r2SCAN meta-GGA run on Sc₃ZnAl₂ (P4/mmm, No. 123), under biaxial strain of -1.5% in the (110) plane finished: lowest optical phonon at the zone centre (negative if imaginary) = 122.3 cm⁻¹
r2SCAN+rVV10 run on LaYNi₈Ge₂ (Immm, No. 71) finished: formation energy = -0.46 eV/atom
HSE06 hybrid DFT run on Sc₂CuRh₃Si₄ (C222, No. 21) finished: density of states within about 0.4 eV of the Fermi level = 0.319 states/eV per atom, highest zone-centre vibration of the computed cell = 515.4 cm⁻¹, energy of mixing from ScRh2Si2 and ScCu2Si2 in the I4/mmm structure = 25.59 meV/atom
HSE06 hybrid DFT run on Sc₂InO (R3̄m, No. 166) finished: calculated band gap = 0.00 eV
DFT-LDA run on ZnHg₄SSe₄ (Imm2, No. 44) finished: formation energy = -0.32 eV/atom
r2SCAN meta-GGA run on Mg₃ZrSc₂Pd₆ (Immm, No. 71) (remark: without LO-TO splitting) finished: highest zone-center phonon frequency = 273 cm-1
MACE-MPA-0 (machine-learned potential) run on Ti₃MoW₂Ge₂Si (Amm2, No. 38) finished: formation energy = -0.49 eV/atom
DD-RSH-CAM run on LuAg₂GaS₄ (I4̄, No. 82) finished: calculated band gap = 3.36 eV
vdW-DF3-opt1 run on Sn2HfF8 (C2/m) finished: volume = 16.7 Å³/atom
DFT (PBEsol) run on Ni3Cu (P4/mmm) finished: volume = 10.6 Å³/atom
SCAN+rVV10 run on YScCdAg (P4mm, No. 99) finished: density of states within about 0.2 eV of the Fermi level = 0.657 states/eV per atom, mean Fermi velocity = 4.301 10⁵ m/s
r2SCAN meta-GGA run on beta-zirconium monosilicide (Cmcm, No. 63) finished: density of states within about 0.2 eV of the Fermi level = 0.266 states/eV per atom, mean Fermi velocity = 5.119 10⁵ m/s, shear modulus (Hill average) = 96.55 GPa, Young's modulus (Hill average) = 238.2 GPa, Poisson's ratio (Hill average) = 0.234, longitudinal speed of sound in a polycrystal = 7.029 km/s
DFT (PBEsol) run on MgSn₂P₂ (Cmc2₁, No. 36) (remark: without LO-TO splitting) finished: highest zone-center phonon frequency = 360 cm-1
r2SCAN+rVV10 run on Zn₃In₂O₆ (R3m, No. 160) finished: volume = 12.6 Å³/atom
PBE0 run on K2NiF4-type Ca2SiO4 (I4/mmm) (remark: without LO-TO splitting) finished: highest zone-center phonon frequency = 741 cm-1
DFT-LDA run on Al₂BP₂As (P3m1, No. 156), under biaxial strain of -0.5% in the (0001) plane finished: energy relative to the unstrained cell = 0.584 meV/atom, mean in-plane stress, positive in tension = -1.024 GPa
MACE-MPA-0 (machine-learned potential) run on B33 NiTi, under biaxial strain of -0.5% in the (001) plane finished: lowest optical phonon at the zone centre (negative if imaginary) = 136.8 cm⁻¹
HSEsol run on TiZn₂Si (P4/mmm, No. 123), under biaxial strain of -2% in the (001) plane finished: density of states within about 0.2 eV of the Fermi level = 0.213 states/eV per atom, mean Fermi velocity = 8.254 10⁵ m/s, energy relative to the unstrained cell = 11.13 meV/atom, mean in-plane stress, positive in tension = -6.544 GPa
r2SCAN+D3(BJ)-ATM run on pyrochlore lutetium titanate, under biaxial strain of +1% in the (001) plane finished: energy relative to the unstrained cell = 2.955 meV/atom, mean in-plane stress, positive in tension = 4.140 GPa
PET-OMat-S (machine-learned potential) run on InAlPSb (P3m1, No. 156) finished: formation energy = -0.22 eV/atom
HSE06 hybrid DFT run on Rb2CsIrO6 (Fm-3m) finished: volume = 20.7 Å³/atom
DFT-LDA run on NaLi₂BiBr₆ (R3̄, No. 148) finished: volume = 26.6 Å³/atom
r2SCAN meta-GGA run on Ni₃Zn₃Al (R3̄m, No. 166) finished: formation energy = -0.28 eV/atom
DFT (PBEsol) run on HfMgB₄ (P6/mmm, No. 191), 1/1 superlattice finished: electrons' mean free path at 300 K = 29.25 nm